First-principles data

Compound; Symmetry; Case; Method; Remark; Result; measured
(11-20) wurtzite indium monophosphide surface; P6₃mc, #186; thickness t = 6.2 Å; PBE+D4; doubtful: it includes the strain energy of another functional's geometry; surface energy 0.8 J/m2; InP (F-43m): surface energy 0.86 J/m² (single crystal, (110) face, indentation bend fracture)
SnSiO4; C2; -; PBE; doubtful; hole mass (harmonic mean over directions) 2.274 m_e; -
AlInN2; R3m; (11-20) surface, 8.2 Å film; PBE; -; electron affinity 4.2 eV; -
InScN₂; P-6m2, #187; neutral In interstitial, pure-element reservoirs, 32-atom supercell; PBEsol; -; defect formation energy 6.9 eV; -